Simulation summary

Cu2ZnGeTe2S2 in Fmm2 | HSE06 | excess enthalpy over a mechanical mixture of I-42m Cu2ZnGeTe4 and I-42m Cu2ZnGeS4: 60.84 meV/atom
Cu2ZnGeTe3S in #8 | r²SCAN+SOC (remark: doubtful: it includes the strain energy of another functional's geometry) | excess enthalpy over a mechanical mixture of I-42m Cu2ZnGeTe4 and I-42m Cu2ZnGeS4: 28.19 meV/atom